Simulation summary

Task: estimate the DFT (LDA) result for a tetragonal Ga2Al3Sb5(100) slab [I-4m2] (8.7 Å slab) (remark: doubtful: it includes the strain energy of another functional's geometry).
Answer: surface energy 0.68 J/m2

Task: estimate the r²SCAN+D3(BJ) result for a neutral Se vacancy defect (VSe) (site 1 of 2) in hexagonal In2SeS [P63mc] (48-atom supercell).
Answer: mean outward shift of the defect site's first shell of neighbours -0.366 Å and largest shift of a host atom 0.369 Å